DFT results

Calculations on the (10-12) surface of Zr5Pb3O in P63/mcm with r2SCAN meta-GGA yield a work function Φ of 3.93 eV. Calculations on an Au2 Hf1 N2 Ta1 Ti2(001) slab in P2$_{1}$/m, No. 11 with r2SCAN meta-GGA yield a work function Φ of 4.30 eV. With r2SCAN meta-GGA, we obtain for the (10-10) surface of PdSn in P63/mmc a work function Φ of 4.28 eV. Calculations on a N2 Ti3 Zn2(01$\bar{1}$2) slab in P$\bar{3}$m1, No. 164 with r2SCAN meta-GGA yield a work function Φ of 3.51 eV. With r2SCAN meta-GGA, we obtain for an Al6 Be2 Os3 Y1(0001) slab in P6/mmm, No. 191 a work function Φ of 3.70 eV. With r2SCAN meta-GGA, we obtain for an Al1 Re5 V3 W1(100) slab in I4/mmm, No. 139 a work function Φ of 4.87 eV. Calculations on the (331) surface of Zr3AlSi5 in Cmcm with r2SCAN meta-GGA yield a work function Φ of 4.12 eV. With r2SCAN meta-GGA, we obtain for a Hf2 Re1 W3(10$\bar{1}$1) slab in R$\bar{3}$m, No. 166 a work function Φ of 3.07 eV. Calculations on the (100) surface of MoTeSe in C2/m with r2SCAN+rVV10 yield a work function Φ of 4.90 eV. Calculations on the (10-12) surface of Zr2W3Si in P63/mmc with r2SCAN meta-GGA yield a work function Φ of 3.82 eV. Calculations on a Fe4 Ga1 Mn1(011) slab in P$\bar{1}$, No. 2 with r2SCAN meta-GGA yield a work function Φ of 4.17 eV. Calculations on a Be1 Si1 Ti1(210) slab in Pnma, No. 62 with r2SCAN meta-GGA yield a work function Φ of 4.51 eV. With r2SCAN meta-GGA, we obtain for a K1 O3 W1(210) slab in Pm$\bar{3}$m, No. 221 a work function Φ of 2.79 eV. With r2SCAN meta-GGA, we obtain for a B1 Co1 Ni2(201) slab in Pnma, No. 62 a work function Φ of 4.91 eV. With r2SCAN meta-GGA, we obtain for a Be3 Ga1 Ti2(10$\bar{1}$0) slab in P6$_{3}$/mmc, No. 194 a work function Φ of 3.80 eV. With r2SCAN+rVV10, we obtain for a Bi1 Ge3 Th4(120) slab in Pmmm, No. 47 a work function Φ of 3.74 eV.